Compound & Case & Method & Remark & Result \\
\hline
otherwise hydrogen-covered germanium (110) surface & reaction SiH4(g) → SiH3* + H* (dissociative adsorption) at two bonded surface atoms (bare Ge and bare Ge), 1.36 nm² supercell & HSE06-D3(BJ)//r²SCAN+rVV10 with a ωB97M-V cluster correction & not checked against measurements & E$_{ads}$ of the unreacted molecule (negative = bound) -0.38 eV; reaction energy with the separated reactants as the zero of energy, to the product -1.70 eV \\
Si(001)-(2×1):H surface, apart from the reacting sites & reaction Si2H6(g) → Si2H5* + H* (dissociative adsorption) at the two atoms of one dimer (bare Si and bare Si), 2.36 nm² supercell & HSE06-D3(BJ)//r²SCAN+rVV10 & not checked against measurements & E$_{ads}$ of the unreacted molecule (negative = bound) -0.65 eV; reaction energy with the separated reactants as the zero of energy, to the product -2.69 eV \\
amorphous SiO2 with 4.1 OH per nm² & reaction O-H* + SiMe3(NMe2) → O-SiMe3* + HNMe2 (first ligand exchange), 1.45 nm² cell & rev-vdW-DF2//r²SCAN+rVV10 & not checked against measurements; one patch of a glass that a learned potential made & E$_{ads}$ of the unreacted molecule (negative = bound) -0.97 eV; reaction energy from separated reactants to separated products -0.92 eV; best-site reaction energy including product desorption, from separated reactants to separated products (best of the sites found) -0.96 eV; reaction energy to the adsorbed product state, referenced to the separated reactants, before desorption -1.39 eV; desorption energy E$_{des}$ (gaseous product) 0.47 eV \\
bare rutile SnO$_{2}$(110) slab & etch step CH3F(g) → CH3 (on 1 O) + F (on 1 Sn) (CH3F breaking its C-F bond), cell area 1.29 nm² & r²SCAN+rVV10 & not checked against measurements; sensitive to the slab's thickness & adsorption energy ΔE$_{ads}$ of the unreacted species (more negative = more strongly bound) -0.94 eV; product energy minus the sum of the isolated reactant energies -2.29 eV \\
H-terminated Si(001)-(2×1) & reaction SiH3(g) + H* → SiH4(g) (abstraction by a radical) at a surface Ge atom next to Ge, 2.36 nm² supercell & rev-vdW-DF2//r²SCAN+rVV10 & not checked against measurements & E$_{ads}$ of the unreacted molecule (negative = bound) -0.22 eV; reaction energy from separated reactants to separated products -0.86 eV; reaction energy to the adsorbed product state, referenced to the separated reactants, before desorption -1.09 eV; desorption energy E$_{des}$ (gaseous product) 0.22 eV \\
amorphous HfO2 with 6.7 F per nm² & ligand transfer F* + SiCl4 → Cl* + SiFCl3, which hands Cl to a top Hf atom (originally bonded to 5 F and 1 O), 1.19 nm² cell & ωB97M-V//r²SCAN+rVV10 & not checked against measurements; one patch of a glass that a learned potential made; the surface is metastable, as it has a lower form & adsorption energy E$_{ads}$ prior to reaction, with negative values for exothermic adsorption -0.69 eV; reaction energy from the separated reactants to the separated products -0.30 eV; reaction energy to the adsorbed products, referenced to the separated reactants, excluding desorption -0.69 eV; desorption energy of the product molecule 0.39 eV \\
Cl-terminated Si(001)-(2×1) with one subsurface P atom directly below the reaction site & reaction H(g) + Cl* → HCl(g) (abstraction by a radical) at a surface Si atom, 2.36 nm² supercell & RPBE//r²SCAN+rVV10 & not checked against measurements & E$_{ads}$ of the unreacted molecule (negative = bound) 0.09 eV; reaction energy from separated reactants to separated products -1.81 eV; reaction energy to the adsorbed product state, referenced to the separated reactants, before desorption -1.76 eV; desorption energy E$_{des}$ (gaseous product) -0.04 eV \\
clean GaAs(001)-(2×4)β2 & reaction CBr4(g) → CBr3* + Br* (dissociative adsorption; CBr3 goes to the As atom and Br to the Ga atom) at a threefold atom at the trench's edge and the dimer atom that it bears (bare Ga and bare As), 2.55 nm² supercell & rev-vdW-DF2//r²SCAN+rVV10 & not checked against measurements & E$_{ads}$ of the unreacted molecule (negative = bound) -0.70 eV; reaction energy with the separated reactants as the zero of energy, to the product -2.23 eV \\
otherwise H-terminated Si$_{0.75}$Ge$_{0.25}$(001)-(2×1), coherently strained to Si (−1.0% strain) & reaction SiH2Cl2(g) → SiH2Cl* + Cl* (dissociative adsorption; SiH2Cl goes to the Ge atom and Cl to the Si atom) at the two atoms of one dimer (bare Si and bare Ge), 2.36 nm² supercell & HSE06-D3(BJ)//r²SCAN+rVV10 & not checked against measurements; one random arrangement of the alloy & E$_{ads}$ of the unreacted molecule (negative = bound) -0.54 eV; reaction energy with the separated reactants as the zero of energy, to the product -2.30 eV \\
β-Si3N4(0001) with 6.0 NH2 and 6.0 NH per nm² & etch step (*N)2(*NH)ZrF + H2O(g) → (*N)2ZrF(OH)···*NH2 (H2O adding across the Zr-N back bond (to *NH); Zr in place of the reacting Si atom; the site also has a dative bond to *NH), 1.50 nm² cell & rev-vdW-DF2//r²SCAN+rVV10 & not checked against measurements & adsorption energy ΔE$_{ads}$ of the unreacted species (more negative = more strongly bound) -0.66 eV; product energy minus the sum of the isolated reactant energies -0.97 eV \\
pristine anatase TiO$_{2}$(101) & etch step *TiBr + HBr(g) → *TiBr-Br + H (on 1 O) (HBr splitting its H-Br bond; once the site has reacted with 1 HBr), cell area 1.16 nm² & RPBE//r²SCAN+rVV10 & not checked against measurements & adsorption energy ΔE$_{ads}$ of the unreacted species (more negative = more strongly bound) -0.08 eV \\